{"formula": "monoclinic NiC₂O₄ (nickel oxalate)", "sg": "P2₁/c", "case": "(001) surface, O-terminated, with O and C beneath", "xc": "r2SCAN+U", "surface energy [J/m^2]": 0.4}
{"formula": "La8Nb7O22", "sg": "Ccc2", "case": "(010) surface, ending in half a plane of NbO2 over La2O2", "xc": "r²SCAN", "surface energy [J/m^2]": 1.6}